We ran r2SCAN+rVV10 on MoSeS in P-3m1, no. 164 and found that its shear modulus G is 36.9 GPa, its elastic modulus is 90.1 GPa, its Poisson's coefficient ν is 0.22, its crystallographic density Dx is 5.93 g cm⁻³, its bulk modulus B is 39.8 GPa and its universal elastic anisotropy index is 4.8.

We ran DFT (r2SCAN) on CaIr4B4 in P42/n, no. 86 and found that its shear modulus G is 72.9 GPa, its elastic modulus is 198 GPa, its Poisson's coefficient ν is 0.36, its crystallographic density Dx is 12.4 g cm⁻³, its bulk modulus B is 232 GPa and its universal elastic anisotropy index is 1.0.